DFT results

Na3Sr2NbSe6 (C2/m) by r2SCAN+rVV10 → 4d-projected electron count per Nb site in the occupied bands 3.7, 4p-projected electron count per Se site in the occupied bands 5.0, Se 4p-band center vs. VBM (occupied states) -1.64 eV
NiGa2O4 (P4122) by r2SCAN+U → 2p-projected electron count per O site in the occupied bands 5.0, O 2p-band center vs. VBM (occupied states) -3.18 eV
Ba4CuNb3O12 (Im-3m) by r2SCAN → 2p-projected electron count per O site in the occupied bands 5.0, O 2p-band center vs. VBM (occupied states) -5.01 eV
Cr(Se2O5)(SeO4) (Cc) by r2SCAN → 3d-projected electron count per Cr site in the occupied bands 3.9, Cr 3d-band center vs. VBM (occupied states) -3.05 eV, 4p-projected electron count per Se site in the occupied bands 1.8, Se 4p-band center vs. VBM (occupied states) -5.35 eV, 2p-projected electron count per O site in the occupied bands 4.7, O 2p-band center vs. VBM (occupied states) -3.02 eV